According to LAK on r²SCAN geometries, an O atom (bonded to 2 In, 1 Ga and 1 Zn; 3.63 Å from the defect) at interstitial H (charge -1; as H on metal; nearest metals In at 1.8 Å, In at 2.8 Å, Ga at 3.0 Å, Zn at 3.2 Å and In at 3.3 Å) in InGaZnO4 in a low-density amorphous state at 5.24 g/cm³ (remark: such values missed their lab check; a learned potential made the glass; usually not the lowest form at this charge; includes a lasting rearrangement of the glass) has a quadrupole coupling C_Q of ¹⁷O of -1.56 MHz.